| formula | space group | method | cell volume per atom [Å³ per atom] |
|---|---|---|---|
| Ag4IrNiAl6 | P4mm | DFT (PBEsol) | 15 |